First-principles data

According to PBEsol, Sc2BiAlO6 (R3, no. 146) has a mean atomic volume of 11.8 Å³ per atom.

According to r2SCAN, O(i)^0 in AlNbO4 (aluminum orthoniobate) (Pbcn, no. 60) (48 atoms per supercell, pure elements as reference) has an E_f of 2.67 eV.

At the PBEsol level, GaAl3P3As (Cm) shows a mean atomic volume of 21.0 Å³ per atom.

At the HSE06@PBE level, the (110) surface of HfSiO4 (I41/amd) (4.7 Å film) shows a calculated band gap E_g of 5.81 eV. When bulk HfSiO4 (amorphous) is measured, the band gap is 6.0 eV.